Relaxed structures from a DFT study of B on C's site next to S on C's site in C (Fd-3m)

They can include metastable forms and reference structures, such as a clean host or a free molecule. Learned potentials proposed many of the starting structures, and made any amorphous part.

A periodic cell (BC254S, charge +1), relaxed in r2SCAN:
256
Lattice="-7.1201 7.1201 7.1201 7.1201 -7.1201 7.1201 7.1201 7.1201 -7.1201" pbc="T T T"
C 6.228 6.229 -6.227
C 7.115 5.342 -5.338
C 5.339 7.12 -5.338
C 6.226 4.45 -4.449
C 4.449 6.23 -4.449
C 3.56 3.559 -3.56
C 7.113 3.561 -3.558
C 5.338 5.34 -3.56
C 3.561 7.121 -3.56
C 2.672 2.67 -2.669
C 6.226 2.669 -2.669
C 4.449 4.448 -2.671
C 7.999 4.453 -2.666
C 2.673 6.231 -2.671
C 6.227 6.23 -2.671
C 4.45 8.01 -2.672
C 9.759 2.665 -2.638
C 3.56 1.78 -1.779
C 7.115 1.781 -1.778
C 10.67 1.769 -1.758
C 1.785 3.56 -1.776
C 5.338 3.558 -1.78
C 8.882 3.564 -1.762
C 3.56 5.336 -1.783
C 7.115 5.341 -1.778
C 5.338 7.118 -1.783
C 3.558 8.898 -1.785
C 2.671 0.891 -0.888
C 6.228 0.892 -0.89
C 9.779 0.888 -0.876
C 0.903 2.669 -0.876
C 4.449 2.669 -0.889
C 8 2.669 -0.88
C 2.672 4.448 -0.889
C 6.227 4.446 -0.891
C 0.889 6.231 -0.889
C 4.45 6.221 -0.898
C 2.665 8.007 -0.899
C 0 -0.001 0.004
C 3.56 0.004 -0.001
C 7.12 0.004 -0.001
C 10.679 -0.003 0.007
C 1.786 1.781 0.008
C 5.339 1.781 0.001
C 8.894 1.779 0.008
C 0.002 3.56 0.007
C 3.56 3.558 0.001
C 7.115 3.559 0.004
C 1.778 5.336 -0.001
C 5.34 5.332 -0.005
C 3.555 7.103 -0.017
C 1.759 8.896 -0.019
C 2.666 -0.883 0.887
C 6.232 -0.881 0.887
C 9.791 -0.89 0.893
C 0.89 0.891 0.893
C 4.449 0.893 0.89
C 8.008 0.892 0.894
C 11.569 0.889 0.894
C -0.89 2.67 0.894
C 2.673 2.669 0.894
C 6.227 2.67 0.893
C 9.788 2.669 0.894
C 0.889 4.448 0.893
C 4.45 4.446 0.89
C 8.009 4.447 0.892
C -0.893 6.231 0.894
C 2.666 6.221 0.888
C 6.231 6.217 0.881
C 0.879 8.007 0.887
C 4.454 7.978 0.861
C 2.635 9.791 0.857
C 0.882 11.573 0.887
C 3.468 8.821 1.69
C 3.557 -1.765 1.779
C 7.136 -1.763 1.776
C 10.68 -1.781 1.782
C 1.777 0.004 1.782
C 5.341 0.006 1.779
C 8.903 0.004 1.782
C -0.001 1.78 1.782
C 3.561 1.782 1.782
C 7.118 1.781 1.782
C 10.68 1.78 1.782
C -1.781 3.559 1.782
C 1.78 3.558 1.782
C 5.339 3.558 1.781
C 8.9 3.559 1.782
C -0.005 5.336 1.782
C 3.559 5.334 1.78
C 7.122 5.334 1.78
C -1.782 7.121 1.782
C 1.762 7.103 1.776
C 5.35 7.099 1.772
C -0.007 8.898 1.779
C -1.783 10.678 1.782
C 1.764 10.682 1.779
C 9.793 -2.669 2.671
C 2.635 -2.637 2.669
C 6.261 -2.64 2.676
C 0.879 -0.881 2.671
C 4.449 -0.88 2.671
C 8.018 -0.882 2.672
C -0.893 0.892 2.671
C 2.669 0.893 2.671
C 6.229 0.893 2.671
C 9.791 0.892 2.671
C -2.67 2.669 2.671
C 0.889 2.669 2.671
C 4.45 2.67 2.671
C 8.009 2.67 2.671
C -0.893 4.448 2.671
C 2.668 4.446 2.671
C 6.23 4.447 2.671
C -2.671 6.23 2.671
C 0.88 6.221 2.672
C 4.45 6.221 2.671
C -0.894 8.01 2.671
C 2.639 7.978 2.676
C -2.671 9.789 2.671
C 0.879 9.79 2.671
C 7.14 -3.551 3.571
C 3.468 -3.469 3.64
C 1.759 -1.76 3.565
C 5.341 -1.766 3.562
C 8.907 -1.775 3.561
C -0.006 0.004 3.56
C 3.558 0.006 3.562
C 7.121 0.004 3.56
C -1.781 1.78 3.559
C 1.779 1.781 3.56
C 5.339 1.781 3.56
C 8.899 1.78 3.559
C -3.559 3.558 3.559
C -0.002 3.558 3.56
C 3.56 3.558 3.561
C 7.119 3.559 3.56
C -1.781 5.34 3.559
C 1.774 5.332 3.561
C 5.341 5.335 3.562
C -3.56 7.12 3.56
C -0.005 7.118 3.56
C 3.55 7.099 3.571
C -1.782 8.9 3.56
C 1.765 8.898 3.562
C 0.889 0.892 4.449
C 8.009 0.891 4.449
C -0.891 2.669 4.448
C 2.671 2.67 4.449
C 6.227 2.67 4.449
C 9.789 2.67 4.448
C 0.888 4.446 4.449
C 8.01 4.448 4.449
C -2.671 4.45 4.448
C -4.449 6.229 4.449
C -0.892 6.23 4.449
C -2.671 8.012 4.449
C 6.277 -4.419 4.499
C 8.022 -2.661 4.452
C 4.454 -2.64 4.482
C 2.665 -0.88 4.454
C 6.233 -0.884 4.454
C 4.45 0.893 4.451
C 4.449 4.447 4.452
C 2.659 6.217 4.452
C 6.232 6.222 4.453
C 0.882 8.006 4.454
C 4.418 7.962 4.499
C 7.122 -1.777 5.343
C 1.778 0.004 5.342
C 5.338 0.004 5.342
C 8.898 -0.001 5.336
C 0.001 1.78 5.337
C 3.561 1.781 5.34
C 7.114 1.78 5.336
C -1.779 3.561 5.335
C 1.782 3.559 5.337
C 5.339 3.559 5.341
C 8.897 3.559 5.336
C -3.56 5.342 5.336
C 0 5.341 5.336
C 3.559 5.334 5.344
C 7.12 5.336 5.342
C -5.337 7.119 5.342
C -1.781 7.125 5.336
C 1.776 7.117 5.343
C 7.142 -5.335 5.363
C 5.35 -3.551 5.362
C 3.555 -1.763 5.358
C 5.334 7.097 5.363
C 6.232 -6.233 6.239
C 4.45 -4.451 6.239
C 2.666 -2.668 6.24
C 6.231 -2.661 6.244
C 0.889 -0.89 6.23
C 4.45 -0.881 6.24
C -0.887 0.886 6.224
C 2.673 0.892 6.229
C 6.227 0.891 6.23
C -2.671 2.67 6.221
C 0.898 2.669 6.222
C 4.449 2.67 6.231
C 8 2.67 6.221
C 2.67 4.447 6.231
C 6.228 4.448 6.232
C -4.454 4.453 6.224
C -0.888 4.453 6.221
C -6.231 6.23 6.23
C -2.671 6.239 6.221
C 0.888 6.23 6.231
C 4.45 6.216 6.245
C 5.341 -5.342 7.126
C 3.559 -3.56 7.126
C 1.778 -1.779 7.125
C 5.34 -1.775 7.128
C 0.002 -0.003 7.118
C 3.56 0.004 7.124
C 7.115 -0.001 7.119
C -1.779 1.778 7.107
C 1.787 1.779 7.115
C 5.338 1.78 7.121
C -3.563 3.562 7.105
C 0.016 3.564 7.103
C 3.56 3.559 7.121
C 7.115 3.559 7.119
C -5.343 5.341 7.119
C 1.783 5.341 7.119
C 5.338 5.333 7.128
C -1.777 5.36 7.101
C 4.45 -2.669 8.014
C 2.672 -0.89 8.012
C 0.902 0.888 8.001
C 4.449 0.892 8.013
C -0.859 2.665 7.981
C 2.673 2.669 8.01
C 6.226 2.67 8.01
C 4.45 4.446 8.014
C -2.673 4.483 7.977
C 0.898 4.452 8.008
C -1.702 3.651 8.809
C 3.56 -1.781 8.902
C 1.785 -0.003 8.9
C 0.02 1.769 8.892
C 3.56 1.78 8.902
C 1.785 3.56 8.9
C 2.673 -2.674 9.791
C 0.903 -0.904 9.792
C -0.843 0.842 9.759
C 2.672 0.889 9.791
S -2.662 2.661 9.799
C 0.897 2.669 9.791
C 1.786 -1.787 10.679
C 0.022 -0.023 10.676
C 1.784 1.778 10.682
B -1.667 1.666 10.795
C 0.897 0.887 11.573

A periodic cell (BC254S, net moment 1 μB), relaxed in r2SCAN:
256
Lattice="-7.1201 7.1201 7.1201 7.1201 -7.1201 7.1201 7.1201 7.1201 -7.1201" pbc="T T T"
C 6.228 6.229 -6.228
C 7.114 5.343 -5.339
C 5.339 7.121 -5.339
C 6.226 4.451 -4.449
C 4.451 6.232 -4.45
C 7.113 3.562 -3.559
C 5.338 5.341 -3.56
C 3.562 7.122 -3.56
C 2.673 2.669 -2.67
C 6.226 2.67 -2.67
C 9.767 2.674 -2.656
C 4.449 4.448 -2.672
C 8 4.455 -2.668
C 2.674 6.231 -2.672
C 6.227 6.233 -2.669
C 4.45 8.011 -2.67
C 2.67 9.789 -2.67
C 3.562 1.78 -1.78
C 7.116 1.781 -1.779
C 10.674 1.772 -1.771
C 1.786 3.56 -1.778
C 5.339 3.559 -1.781
C 8.885 3.562 -1.77
C 3.561 5.335 -1.785
C 7.115 5.342 -1.779
C 5.337 7.12 -1.78
C 3.558 8.898 -1.781
C 2.673 0.891 -0.888
C 6.229 0.893 -0.891
C 9.783 0.892 -0.884
C 0.904 2.667 -0.877
C 4.45 2.67 -0.89
C 8.002 2.671 -0.884
C 2.671 4.447 -0.891
C 6.227 4.447 -0.891
C 4.448 6.219 -0.898
C 2.664 8.004 -0.898
C 0.001 -0.001 0.003
C 3.561 0.005 -0.001
C 7.123 0.007 -0.002
C 10.681 -0.001 0.003
C 1.787 1.781 0.007
C 5.34 1.782 0
C 8.897 1.781 0.004
C 0 3.558 0.003
C 3.561 3.558 0.001
C 7.117 3.559 0.002
C 1.776 5.333 -0.002
C 5.34 5.332 -0.004
C 3.552 7.095 -0.018
C 1.756 8.895 -0.019
C 2.668 -0.883 0.889
C 6.238 -0.876 0.886
C 9.794 -0.887 0.891
C 0.89 0.891 0.892
C 4.451 0.893 0.89
C 8.011 0.895 0.892
C 11.571 0.89 0.89
C -0.891 2.669 0.89
C 2.673 2.669 0.894
C 6.229 2.67 0.891
C 9.79 2.67 0.891
C 0.886 4.445 0.891
C 4.45 4.446 0.89
C 8.01 4.447 0.89
C 2.662 6.216 0.887
C 6.228 6.219 0.884
C 0.875 8.001 0.886
C 4.435 7.978 0.868
C 2.627 9.781 0.866
C 0.883 11.572 0.889
C 3.43 8.801 1.702
C 3.558 -1.763 1.78
C 7.149 -1.752 1.779
C 10.682 -1.779 1.781
C 1.776 0.005 1.781
C 5.343 0.008 1.779
C 8.908 0.009 1.781
C -0.002 1.78 1.781
C 3.561 1.782 1.782
C 7.12 1.782 1.781
C 10.682 1.781 1.78
C 1.779 3.557 1.781
C 5.34 3.558 1.781
C 8.902 3.558 1.78
C -0.009 5.331 1.781
C 3.558 5.333 1.78
C 7.124 5.333 1.78
C 1.751 7.091 1.779
C 5.347 7.1 1.777
C -0.008 8.897 1.779
C -1.782 10.678 1.782
C 1.762 10.681 1.78
C 9.795 -2.668 2.67
C 2.636 -2.637 2.674
C 6.269 -2.621 2.671
C 0.877 -0.877 2.671
C 4.45 -0.879 2.67
C 8.026 -0.874 2.669
C -0.894 0.893 2.671
C 2.668 0.893 2.671
C 6.231 0.894 2.67
C 9.795 0.894 2.67
C -2.669 2.669 2.67
C 0.888 2.669 2.67
C 4.45 2.67 2.67
C 8.011 2.67 2.67
C -0.895 4.445 2.67
C 2.667 4.445 2.67
C 6.232 4.446 2.67
C -2.671 6.228 2.67
C 0.874 6.214 2.669
C 4.449 6.22 2.672
C -0.895 8.008 2.67
C 2.621 7.97 2.671
C -2.67 9.789 2.67
C 0.879 9.79 2.67
C 3.46 -3.461 3.622
C 7.143 -3.549 3.569
C 1.756 -1.757 3.559
C 5.342 -1.764 3.559
C 8.909 -1.773 3.56
C -0.008 0.007 3.56
C 3.557 0.007 3.561
C 7.123 0.006 3.559
C -1.781 1.781 3.56
C 1.778 1.782 3.56
C 5.34 1.782 3.559
C 8.901 1.781 3.559
C -3.557 3.557 3.56
C -0.003 3.557 3.56
C 3.56 3.558 3.559
C 7.121 3.558 3.56
C -1.781 5.338 3.559
C 1.773 5.33 3.56
C 5.342 5.334 3.561
C -3.558 7.118 3.56
C -0.006 7.117 3.559
C 3.548 7.097 3.569
C -1.782 8.9 3.559
C 1.764 8.898 3.559
C -3.558 10.679 3.559
C 4.45 0.893 4.45
C 8.009 0.891 4.448
C 2.672 2.67 4.448
C 6.228 2.669 4.448
C -2.669 4.449 4.45
C 0.888 4.446 4.448
C -0.892 6.23 4.448
C -2.67 8.011 4.448
C 6.278 -4.425 4.495
C 8.023 -2.661 4.45
C 4.445 -2.647 4.464
C 2.664 -0.88 4.452
C 6.232 -0.883 4.452
C 0.887 0.893 4.451
C -0.891 2.67 4.45
C 4.45 4.446 4.451
C 8.013 4.446 4.45
C -4.446 6.226 4.45
C 2.66 6.217 4.45
C 6.236 6.218 4.452
C 0.883 8.008 4.452
C 4.425 7.961 4.495
C 5.347 -3.555 5.349
C 7.121 -1.778 5.34
C 1.777 0.005 5.341
C 5.338 0.004 5.341
C 8.898 -0.002 5.336
C -0.001 1.782 5.34
C 3.561 1.781 5.339
C 7.114 1.78 5.335
C -1.779 3.561 5.339
C 1.784 3.559 5.335
C 5.339 3.558 5.34
C 8.899 3.557 5.339
C -3.558 5.34 5.339
C 0.001 5.342 5.336
C 3.56 5.334 5.342
C 7.122 5.334 5.342
C -5.335 7.118 5.342
C -1.78 7.125 5.335
C 1.777 7.119 5.34
C 7.145 -5.336 5.36
C 3.558 -1.765 5.35
C 5.335 7.095 5.36
C 6.233 -6.234 6.235
C 4.45 -4.451 6.23
C 2.667 -2.668 6.234
C 6.228 -2.663 6.236
C 0.888 -0.889 6.23
C 4.449 -0.883 6.236
C 8.008 -0.891 6.229
C -0.892 0.891 6.232
C 2.672 0.892 6.229
C 6.226 0.89 6.229
C -2.671 2.671 6.228
C 0.901 2.672 6.222
C 4.45 2.669 6.23
C 7.999 2.667 6.221
C 2.673 4.448 6.229
C 6.229 4.446 6.232
C -4.451 4.45 6.231
C -0.884 4.455 6.222
C -6.229 6.229 6.231
C -2.668 6.241 6.221
C 0.891 6.232 6.229
C 4.453 6.215 6.243
C 5.341 -5.342 7.12
C 3.56 -3.56 7.121
C 1.779 -1.779 7.122
C 5.338 -1.777 7.124
C 0 0 7.121
C 3.561 0.003 7.122
C 7.112 -0.004 7.118
C -1.786 1.786 7.122
C 1.787 1.78 7.116
C 5.338 1.78 7.12
C -3.56 3.559 7.117
C 0.024 3.567 7.102
C 3.561 3.559 7.121
C 7.115 3.558 7.119
C -5.341 5.341 7.122
C 1.787 5.344 7.118
C 5.339 5.332 7.127
C -1.775 5.363 7.101
C 4.449 -2.671 8.011
C 2.672 -0.891 8.01
C 6.225 -0.892 8.012
C 0.901 0.891 8.004
C 4.449 0.891 8.011
C -0.858 2.684 7.988
C 2.674 2.67 8.01
C 6.226 2.669 8.01
C 4.451 4.447 8.014
C -2.662 4.493 7.986
C 0.904 4.458 8.007
C -1.682 3.69 8.822
C 5.338 -3.563 8.9
C 3.561 -1.783 8.9
C 1.787 -0.004 8.9
C 5.337 -0.001 8.901
C 0.019 1.772 8.897
C 3.561 1.779 8.901
C 1.787 3.562 8.9
S -2.602 2.601 9.726
C 2.676 -2.677 9.791
C 0.91 -0.911 9.793
C -0.831 0.83 9.771
C 2.673 0.888 9.79
C 0.9 2.671 9.792
C 1.792 -1.792 10.679
C 0.033 -0.034 10.674
C 1.786 1.778 10.681
B -1.659 1.658 10.79
C 0.901 0.883 11.572

A periodic cell (BC254S, charge -1), relaxed in r2SCAN:
256
Lattice="-7.1201 7.1201 7.1201 7.1201 -7.1201 7.1201 7.1201 7.1201 -7.1201" pbc="T T T"
C 6.219 7.999 -4.467
C 7.979 6.193 -4.439
C 3.562 3.562 -3.561
C 5.335 5.336 -3.562
C 8.891 5.325 -3.56
C 7.115 7.111 -3.57
C 5.335 8.898 -3.57
C 2.682 2.682 -2.669
C 6.236 2.67 -2.67
C 8.013 4.442 -2.667
C 4.455 4.456 -2.67
C 2.671 6.238 -2.671
C 6.226 6.234 -2.673
C 4.449 8.011 -2.675
C 3.595 1.801 -1.788
C 7.123 1.78 -1.779
C 1.799 3.6 -1.793
C 5.357 3.572 -1.781
C 8.899 3.557 -1.778
C 7.126 5.345 -1.784
C 3.572 5.359 -1.782
C 1.781 7.124 -1.78
C 5.343 7.126 -1.783
C 3.562 8.9 -1.783
C 2.721 0.943 -0.889
C 6.236 0.892 -0.89
C 0.946 2.736 -0.896
C 4.482 2.697 -0.89
C 8.013 2.67 -0.888
C 11.562 2.666 -0.889
C 2.699 4.485 -0.892
C 6.245 4.464 -0.892
C 0.893 6.237 -0.89
C 4.463 6.246 -0.891
C 2.673 8.013 -0.891
C 2.663 11.559 -0.894
C 3.582 0.006 -0.003
C 5.355 1.79 0
C 8.897 1.779 0.001
C 12.438 1.764 -0.001
C 1.983 2.015 -0.038
C 0.015 3.582 -0.001
C 3.632 3.633 0.006
C 7.128 3.567 0
C 10.675 3.562 0
C 1.792 5.358 -0.002
C 5.368 5.368 0.002
C 0 7.122 0.001
C 3.568 7.129 0
C 1.781 8.898 0
C 3.563 10.674 -0.002
C 1.774 12.438 -0.003
S 0.91 0.87 0.681
C 4.466 0.9 0.892
C 8.01 0.889 0.889
C 11.551 0.878 0.89
C 6.241 2.678 0.89
C 9.786 2.671 0.89
C 2.771 2.777 0.892
C 0.901 4.469 0.89
C 4.494 4.494 0.888
C 8.014 4.456 0.892
C 2.678 6.242 0.89
C 6.246 6.246 0.891
C 0.89 8.01 0.889
C 4.456 8.014 0.892
C 2.672 9.787 0.89
C 0.879 11.554 0.892
B 1.857 -0.078 1.816
C 5.347 0.001 1.779
C 8.895 -0.002 1.778
C 12.426 -0.026 1.776
C -0.057 1.836 1.776
C 3.598 1.81 1.786
C 7.124 1.781 1.779
C 10.671 1.778 1.778
C 1.805 3.594 1.776
C 5.361 3.577 1.781
C 8.899 3.564 1.782
C 0.001 5.348 1.778
C 7.128 5.348 1.785
C 3.574 5.358 1.78
C 1.781 7.125 1.778
C 5.348 7.127 1.785
C -0.002 8.896 1.779
C 3.564 8.9 1.782
C 1.779 10.673 1.779
C -0.031 12.421 1.786
C 6.233 -2.676 2.676
C 4.456 -0.894 2.665
C 8.009 -0.889 2.668
C 11.552 -0.899 2.673
C 2.706 0.921 2.681
C 6.234 0.89 2.669
C 9.785 0.889 2.668
C 0.9 2.681 2.654
C 4.473 2.684 2.671
C 8.01 2.669 2.669
C 11.564 2.673 2.664
C -0.893 4.456 2.664
C 2.679 4.468 2.673
C 6.239 4.455 2.671
C -2.675 6.232 2.676
C 0.89 6.235 2.668
C 4.453 6.237 2.671
C -0.889 8.009 2.669
C 2.668 8.01 2.668
C 0.889 9.785 2.669
C -0.905 11.547 2.671
C 2.673 11.564 2.665
C 1.789 1.785 3.55
C 7.124 -3.564 3.572
C 5.342 -1.782 3.56
C 8.898 -1.773 3.556
C 3.574 0.009 3.56
C 7.121 0 3.559
C 10.673 -0.001 3.559
C 5.348 1.781 3.561
C 8.899 1.778 3.558
C 0.001 3.565 3.55
C 3.564 3.564 3.558
C 7.122 3.555 3.558
C -1.782 5.342 3.559
C 1.78 5.346 3.559
C 5.337 5.338 3.559
C -3.564 7.124 3.573
C 0.001 7.121 3.558
C 3.553 7.121 3.556
C 7.119 7.119 3.577
C -1.776 8.898 3.558
C 1.779 8.899 3.559
C 5.343 8.895 3.572
C -0.002 10.671 3.561
C 3.561 10.677 3.56
C 8.017 -2.654 4.445
C 2.67 -0.89 4.441
C 0.891 0.889 4.435
C 8.01 0.89 4.45
C -0.889 2.668 4.44
C 2.665 2.673 4.447
C 9.789 2.667 4.447
C 8.003 4.436 4.448
C 0.888 4.45 4.445
C -0.888 6.231 4.447
C 2.662 6.229 4.449
C -2.657 8.016 4.448
C 0.89 8.01 4.45
C 4.434 8.003 4.445
C 6.237 -4.458 4.475
C 4.451 -2.672 4.451
C 6.231 -0.889 4.45
C 4.458 0.886 4.453
C 6.23 2.663 4.45
C 4.444 4.445 4.45
C -2.672 4.452 4.45
C -4.458 6.237 4.474
C 6.217 6.218 4.451
C 2.668 9.788 4.45
C 5.342 -3.563 5.347
C 3.559 -1.78 5.337
C 7.123 -1.773 5.339
C 1.78 -0.001 5.331
C 5.343 0 5.342
C 0.001 1.778 5.331
C 3.555 1.773 5.336
C 7.12 1.776 5.341
C 5.328 3.543 5.339
C -1.779 3.559 5.335
C 1.774 3.556 5.337
C 8.899 3.551 5.337
C -3.563 5.342 5.346
C -0.001 5.338 5.337
C 3.541 5.327 5.338
C 7.099 5.305 5.332
C -1.772 7.121 5.337
C 1.775 7.118 5.34
C 5.299 7.101 5.327
C 3.553 8.897 5.339
C 7.139 -5.36 5.387
C -5.362 7.142 5.389
C 2.669 -2.669 6.229
C 6.234 -2.663 6.231
C 0.894 -0.886 6.226
C 4.448 -0.889 6.229
C -0.885 0.893 6.226
C 2.665 0.886 6.226
C 6.229 0.887 6.232
C -2.668 2.668 6.227
C 0.886 2.665 6.226
C 4.436 2.655 6.228
C 8.008 2.663 6.23
C -0.889 4.447 6.227
C 2.653 4.437 6.229
C 6.202 4.417 6.23
C -2.659 6.236 6.226
C 0.887 6.226 6.229
C 4.414 6.201 6.228
C 7.956 6.179 6.231
C 2.662 8.006 6.23
C 6.163 7.954 6.224
C 1.781 -1.776 7.12
C 5.338 -1.776 7.12
C 0.008 0.007 7.12
C 3.556 -0.002 7.12
C -1.775 1.78 7.119
C 1.773 1.772 7.12
C 5.332 1.771 7.12
C 3.531 3.532 7.122
C 7.109 3.544 7.12
C -0.001 3.554 7.119
C -1.775 5.337 7.118
C 1.771 5.332 7.12
C 5.267 5.267 7.126
C 6.885 6.916 7.082
C 0.001 7.118 7.12
C 3.542 7.107 7.119
C 6.208 -4.428 7.996
C 4.44 -2.661 8.01
C 2.667 -0.887 8.013
C 6.228 -0.887 8.011
C 0.891 0.889 8.013
C 4.443 0.885 8.012
C -0.884 2.664 8.013
C 2.654 2.654 8.011
C 6.221 2.658 8.01
C -2.654 4.433 8.012
C 0.885 4.443 8.012
C 4.405 4.405 8.008
C 6.122 6.128 8.012
C -4.404 6.184 7.977
C -0.887 6.227 8.01
C 2.657 6.221 8.01
C 5.324 -3.544 8.89
C 3.553 -1.774 8.903
C 1.778 0.001 8.908
C 5.336 0 8.902
C 0.003 1.776 8.907
C 3.551 1.772 8.905
C -1.77 3.549 8.901
C 5.322 3.539 8.901
C 1.773 3.552 8.905
C -3.537 5.316 8.885
C 0 5.336 8.902
C 3.541 5.325 8.9
C 2.667 -2.665 9.796
C 0.891 -0.886 9.801
C -0.886 0.89 9.801
C 2.666 0.888 9.801
C -2.664 2.666 9.796
C 0.889 2.666 9.801
C 4.445 2.661 9.791
C 2.662 4.447 9.791
C 3.558 -3.559 10.679
C 1.776 -1.776 10.693
C 1.781 1.781 10.697
C 0.889 0.891 11.599
